DFT results

* MnCo5GeSi [Pmmn]: r2SCAN meta-GGA magnetic moment 1.26 μB/atom
* Tl2Mg7Hg7Cd16S32 [P-42m]: HSEsol magnetic moment 0.00 μB/atom